First-principles data

| Compound | Symmetry | System | Functional | Remark | Energy of formation [eV] |
|---|---|---|---|---|---|
| trigonal Cl6GeRbSc | P312 | V_{Cl}× center, 27-atom cell, from the pure elements | r2SCAN | - | 3.24 |
| 3R-lithium titanium disulfide | R-3m | neutral titanium vacancy, 52-atom supercell, referenced to the pure elements | r2SCAN | - | 2.86 |
| AgNiTe$_{2}$ | R-3m | neutral interstitial oxygen, 28-atom supercell, referenced to the pure elements | PBEsol | doubtful: the cell isn't fully relaxed | -0.73 |
| Pd$_{3}$Bi$_{2}$S$_{2}$ | I2$_{1}$3 | neutral bismuth vacancy, 28-atom supercell, referenced to the pure elements | HSE06 | doubtful: it includes the strain energy of another functional's geometry | 0.94 |